AlSe [#194] was studied in r²SCAN+rVV10, where its maximum directional lattice thermal conductivity at 300 K from the Boltzmann transport equation with r2SCAN equals 34.31 W m-1 K-1.
Within r2SCAN meta-GGA, Cd3BeTe4 [P-43m] (temperature: 300) is found to have a maximum directional lattice thermal conductivity at 300 K from the Boltzmann transport equation with r2SCAN of 4.69 W m-1 K-1, an average LTC at 300 K excluding isotope scattering, from r2SCAN Boltzmann transport calculations of 4.80 W m-1 K-1, a four-phonon scattering fraction for heat-carrying modes at 300 K from the Boltzmann transport equation with r2SCAN of 21.1 %, a thermal-conductivity-weighted median phonon mean free path at 300 K from r2SCAN BTE calculations of 77.1 nm, a κ_L along a at 300 K (BTE, r2SCAN) of 4.69 W m-1 K-1 and a κ_ph(300 K) parallel to b from the Peierls–Boltzmann equation at the r²SCAN level of 4.69 W m-1 K-1.
HfCu₂Te₃ [#12] was studied in r2SCAN meta-GGA, where its maximum directional lattice thermal conductivity at 300 K from the Boltzmann transport equation with r2SCAN equals 3.46 W m-1 K-1.
Within r2SCAN meta-GGA, AlZnAsS [#160] is found to have a maximum directional lattice thermal conductivity at 300 K from the Boltzmann transport equation with r2SCAN of 17.56 W m-1 K-1 and a lattice thermal conductivity enhancement on isotopic purification at 300 K (r2SCAN) of 3.14 %.
AuLuO₂ [#166] was studied in r2SCAN meta-GGA, where its maximum directional lattice thermal conductivity at 300 K from the Boltzmann transport equation with r2SCAN equals 8.86 W m-1 K-1 and its lattice thermal conductivity enhancement on isotopic purification at 300 K (r2SCAN) equals 0.04 %.
Cu₂AgPS₄ [#31] was studied in r²SCAN+rVV10, where its maximum directional lattice thermal conductivity at 300 K from the Boltzmann transport equation with r2SCAN equals 1.31 W m-1 K-1.
Within r2SCAN meta-GGA, gamma-AlLiO₂ is found to have a maximum directional lattice thermal conductivity at 300 K from the Boltzmann transport equation with r2SCAN of 21.61 W m-1 K-1.
Within r2SCAN meta-GGA, MgAs2 [I4122] (temperature: 300, grain: 1) is found to have a maximum directional lattice thermal conductivity at 300 K from the Boltzmann transport equation with r2SCAN of 9.17 W m-1 K-1, an average LTC at 300 K excluding isotope scattering, from r2SCAN Boltzmann transport calculations of 7.29 W m-1 K-1, a four-phonon scattering fraction for heat-carrying modes at 300 K from the Boltzmann transport equation with r2SCAN of 7.9 %, a thermal-conductivity-weighted median phonon mean free path at 300 K from r2SCAN BTE calculations of 68.3 nm, a κ_L along a at 300 K (BTE, r2SCAN) of 6.25 W m-1 K-1 and a κ_ph(300 K) parallel to b from the Peierls–Boltzmann equation at the r²SCAN level of 6.25 W m-1 K-1.
Ca2SnO4 [Pbam] was studied in r2SCAN meta-GGA, where its maximum directional lattice thermal conductivity at 300 K from the Boltzmann transport equation with r2SCAN equals 16.92 W m-1 K-1.
SnAl₄Sb₂Te [#121] was studied in r²SCAN+rVV10, where its maximum directional lattice thermal conductivity at 300 K from the Boltzmann transport equation with r2SCAN equals 28.18 W m-1 K-1.
CuRhS₂O₈ [#12] was studied in r2SCAN meta-GGA, where its maximum directional lattice thermal conductivity at 300 K from the Boltzmann transport equation with r2SCAN equals 2.59 W m-1 K-1.
Within r2SCAN meta-GGA, MgZn4Se5 [I-4] (temperature: 300, grain: 20) is found to have a maximum directional lattice thermal conductivity at 300 K from the Boltzmann transport equation with r2SCAN of 13.21 W m-1 K-1, an average LTC at 300 K excluding isotope scattering, from r2SCAN Boltzmann transport calculations of 13.34 W m-1 K-1, a four-phonon scattering fraction for heat-carrying modes at 300 K from the Boltzmann transport equation with r2SCAN of 13.0 %, a thermal-conductivity-weighted median phonon mean free path at 300 K from r2SCAN BTE calculations of 213.6 nm, a κ_L along a at 300 K (BTE, r2SCAN) of 13.21 W m-1 K-1 and a κ_ph(300 K) parallel to b from the Peierls–Boltzmann equation at the r²SCAN level of 13.21 W m-1 K-1.
double perovskite WMgCa₂O₆ was studied in r2SCAN meta-GGA, where its maximum directional lattice thermal conductivity at 300 K from the Boltzmann transport equation with r2SCAN equals 5.49 W m-1 K-1.
Within r2SCAN meta-GGA, orthorhombic SnCaO₃ is found to have a maximum directional lattice thermal conductivity at 300 K from the Boltzmann transport equation with r2SCAN of 7.07 W m-1 K-1.
Ruddlesden–Popper Ti₂Sr₃O₇ [#139] was studied in r2SCAN meta-GGA, where its maximum directional lattice thermal conductivity at 300 K from the Boltzmann transport equation with r2SCAN equals 5.73 W m-1 K-1.
Sc₄CaSi₃O₁₃ [#173] was studied in r2SCAN meta-GGA, where its maximum directional lattice thermal conductivity at 300 K from the Boltzmann transport equation with r2SCAN equals 5.02 W m-1 K-1.
zinc-blende ZnS [F-43m] was studied in r2SCAN meta-GGA, where its maximum directional lattice thermal conductivity at 300 K from the Boltzmann transport equation with r2SCAN equals 36.06 W m-1 K-1 and its lattice thermal conductivity enhancement on isotopic purification at 300 K (r2SCAN) equals 12.5 %.
Mg3WN4 [Pmn21] was studied in r2SCAN meta-GGA, where its maximum directional lattice thermal conductivity at 300 K from the Boltzmann transport equation with r2SCAN equals 41.66 W m-1 K-1.
Na2GeO3 [Cmc21] was studied in r2SCAN meta-GGA, where its maximum directional lattice thermal conductivity at 300 K from the Boltzmann transport equation with r2SCAN equals 6.16 W m-1 K-1.
Within r2SCAN meta-GGA, Sc₄CaGe₃O₁₃ [#173] is found to have a maximum directional lattice thermal conductivity at 300 K from the Boltzmann transport equation with r2SCAN of 3.47 W m-1 K-1.
AlZn₂AgSe₄ [#121] was studied in r²SCAN+rVV10, where its maximum directional lattice thermal conductivity at 300 K from the Boltzmann transport equation with r2SCAN equals 3.15 W m-1 K-1.
Within r2SCAN meta-GGA, CuPt-ordered GaAs₀.₅P₀.₅ is found to have a maximum directional lattice thermal conductivity at 300 K from the Boltzmann transport equation with r2SCAN of 43.44 W m-1 K-1.
Within r2SCAN meta-GGA, Bi₆SeO₁₂ [#148] is found to have a maximum directional lattice thermal conductivity at 300 K from the Boltzmann transport equation with r2SCAN of 2.31 W m-1 K-1.
Within r²SCAN+rVV10, CdSiSb2 [I-42d] is found to have a maximum directional lattice thermal conductivity at 300 K from the Boltzmann transport equation with r2SCAN of 6.10 W m-1 K-1.
Within r²SCAN+rVV10, chalcopyrite-type SnZnSb₂ is found to have a maximum directional lattice thermal conductivity at 300 K from the Boltzmann transport equation with r2SCAN of 12.60 W m-1 K-1 and an isotope effect P = κ_pure/κ_nat − 1 on the lattice thermal conductivity at 300 K in vdW-corrected r2SCAN of 2.19 %.
Within r2SCAN meta-GGA, Zn₃Li₂F₈ [#212] (temperature: 300) is found to have a maximum directional lattice thermal conductivity at 300 K from the Boltzmann transport equation with r2SCAN of 2.70 W m-1 K-1, an average LTC at 300 K excluding isotope scattering, from r2SCAN Boltzmann transport calculations of 2.71 W m-1 K-1, a four-phonon scattering fraction for heat-carrying modes at 300 K from the Boltzmann transport equation with r2SCAN of 8.5 %, a thermal-conductivity-weighted median phonon mean free path at 300 K from r2SCAN BTE calculations of 44.6 nm, a κ_L along a at 300 K (BTE, r2SCAN) of 2.70 W m-1 K-1 and a κ_ph(300 K) parallel to b from the Peierls–Boltzmann equation at the r²SCAN level of 2.70 W m-1 K-1.
Within r2SCAN meta-GGA, ZnMg₂N₂ [#139] is found to have a maximum directional lattice thermal conductivity at 300 K from the Boltzmann transport equation with r2SCAN of 21.00 W m-1 K-1.
PdSm₄O₇ [#2] was studied in r2SCAN meta-GGA, where its maximum directional lattice thermal conductivity at 300 K from the Boltzmann transport equation with r2SCAN equals 4.46 W m-1 K-1.
C [#227] was studied in r2SCAN meta-GGA, where its maximum directional lattice thermal conductivity at 300 K from the Boltzmann transport equation with r2SCAN equals 2320.69 W m-1 K-1.
Within r2SCAN meta-GGA, LaSbO₄ [#60] is found to have a maximum directional lattice thermal conductivity at 300 K from the Boltzmann transport equation with r2SCAN of 3.41 W m-1 K-1.
SrLiSb [#62] was studied in r2SCAN meta-GGA, where its maximum directional lattice thermal conductivity at 300 K from the Boltzmann transport equation with r2SCAN equals 3.92 W m-1 K-1.
CdZnSeS [R3m] was studied in r2SCAN meta-GGA, where its maximum directional lattice thermal conductivity at 300 K from the Boltzmann transport equation with r2SCAN equals 5.76 W m-1 K-1.